Computed values

Formula, Symmetry, Method, Lowest optical-branch frequency at the BZ center (negative for an imaginary mode) [cm-1]
Ba2ZrTiN4, I-4, optB88-vdW, 78.89